Simulation summary

| Crystal | Space group | Case | Method | Result |
|---|---|---|---|---|
| α-TeO2 | P41212 | vanadium (V, which isn't a vacancy) on Te's site | r2SCAN meta-GGA | local magnetic moment on the V atom in charge state -3, within its PAW sphere 1.81 μB |
| rhombohedral BTO | - | vanadium replacing titanium | r2SCAN meta-GGA | local magnetic moment on the V atom in charge state -2, within its PAW sphere 2.15 μB |